Calculated properties

silicon dicarbide (P42/mmc, No. 131) by r2SCAN meta-GGA -> net moment 0.00 μB per atom
Al4GeO8 (P-4m2, No. 115) by r2SCAN meta-GGA -> net moment 0.00 μB per atom
NaCu5V2S8 (P-42m) by r2SCAN meta-GGA -> net moment 0.00 μB per atom
AlLi2Mg12O16Sc (R-3m, No. 166) by r2SCAN meta-GGA -> net moment 0.00 μB per atom